Computed values

1. SiF4 adsorbed on bare β-Ga2O3(010), coverage 0.73 per nm², intact: r2SCAN+rVV10 (remark: the surface is metastable, as it has a lower form; at best metastable, as a reacted form is lower in r2SCAN+rVV10) d_min(F_ads-Ga_surf) 1.96 Å, d_min(Si_ads-O_surf) 1.85 Å, largest adsorption-induced change in Si-F bond length 0.208 Å
2. adsorbed F2 on clean GaAs(110), coverage 0.74 per nm², reacted: split into F (on As) and F (on Ga), 1 F-F bond opened: r2SCAN+rVV10 d_min(F_ads-Ga_surf) 1.77 Å, d_min(F_ads-As_surf) 1.77 Å